## CaNiIr(011) in Imma, non-spin-polarized
DFT-PBEsol results
work function: 2.8 eV

## Ni$_{2}$AlSi$_{2}$(0001) in P$\bar{3}$m1, slab: large
DFT-r2SCAN results
H adsorption energy (r2SCAN): -0.69 eV
r²SCAN adsorption energy of CH$_{3}$: -0.48 eV
atomic hydrogen adsorption energy minus CH$_{3}$ adsorption energy from the r²SCAN meta-GGA: -0.21 eV

## HgZn3O4 in C2
DD-r²SCANH with spin-orbit coupling results
calculated energy band gap: 2.7 eV

## Rh3Pd2Be3 in P4/mmm
DFT (LDA) results
shear modulus μ: 109 GPa
Young's modulus: 284 GPa